| Formula | Space group | System | Functional | Remark | E_ads(dissociated N2, adjacent fragments, r2SCAN) [eV] |
|---|---|---|---|---|---|
| Mo3FeB3 | Cmcm | (130) surface | r2SCAN | on (130), next to B, Fe and Mo | -2.32 |